* nitrided SiO2 on the polar faces of 4H-SiC, Si atom (bonded to 1 H at 1.46 Å, 2 O at 1.61 to 1.66 Å and 1 N at 1.73 Å; bonded to the added H; 1.8 Å into the amorphous SiO2 from the interface at the Si face (0001) of 4H-SiC) at an O vacancy with added 2 H (charge +2; 1.3 Å into the amorphous SiO2 from the interface at the Si face (0001) of 4H-SiC) in a stack: PBEsol ΔSCF on HSE06 geometries (remark: atoms' shifts narrowly missed their lab check; one small model of the interface; the frozen core made Si's shifts 12% too large in test molecules) core-level Si 2p binding-energy shift (relative to the same atom without the defect) 0.02 eV, initial-state part of the Si 2p shift (relative to the same atom without the defect) 0.13 eV, final-state (screening) part of the Si 2p shift (relative to the same atom without the defect) -0.11 eV
* HfO₂/SiO₂/Si₀.₇₅Ge₀.₂₅(001) (channel strained to Si), Si atom (bonded to 1 O at 1.65 Å, 1 Br at 2.25 Å, 1 Si at 2.31 Å and 1 Ge at 2.32 Å; bonded to the added Br; 0.8 Å into the Si0.75Ge0.25 from the Si0.75Ge0.25/SiO2 interface at the channel's upper face) at a Si dangling bond (backed by one Ge, one O and one Si) with added Br (charge 0; 0.2 Å into the Si0.75Ge0.25 from the Si0.75Ge0.25/SiO2 interface at the channel's upper face) in a stack: r²SCAN ΔSCF on HSE06 geometries (remark: atoms' shifts narrowly missed their lab check; one small model of the interface; the alloy is an ordered stand-in; the frozen core made Si's shifts 12% too large in test molecules) core-level Si 2p binding-energy shift (relative to the mean line inside the Si0.75Ge0.25 without the defect) 1.61 eV
* SiO₂/Si(001) stack, Si atom (bonded to 3 Si at 2.31 to 2.34 Å and 1 In at 2.52 Å; bonded to the added In; 5.2 Å into the Si from the interface) at In on Si's site with added H (charge 0; 3.2 Å into the Si from the interface) in a stack: PBEsol ΔSCF on HSE06 geometries (remark: atoms' shifts narrowly missed their lab check; one small model of the interface; the frozen core made Si's shifts 12% too large in test molecules) core-level Si 2p binding-energy shift (relative to the same atom without the defect) -0.34 eV, initial-state part of the Si 2p shift (relative to the same atom without the defect) -0.28 eV, final-state (screening) part of the Si 2p shift (relative to the same atom without the defect) -0.06 eV
* film of HfO₂ on SiO₂-covered Si(001), Si atom (bonded to 1 H at 1.57 Å and 3 Si at 2.35 to 2.39 Å; bonded to the added H; 1.9 Å into the Si from the Si/SiO2 interface at the channel's upper face) at interstitial H (charge +1; 0.9 Å into the Si from the Si/SiO2 interface at the channel's upper face) in a stack: HSE06 ΔSCF (remark: atoms' shifts narrowly missed their lab check; one small model of the interface; the frozen core made Si's shifts 12% too large in test molecules) core-level Si 2p binding-energy shift (relative to the mean line inside the Si without the defect) 1.17 eV